Computed values

formula	space group	functional	remark	E_form [eV/atom]
HfRu2N3	P-3m1, #164	DFT (LDA)	doubtful: it includes the strain energy of another functional's geometry	-0.5
TeMoO6	P4/mmm, #123	DFT (LDA)	doubtful: it includes the strain energy of another functional's geometry	-1.7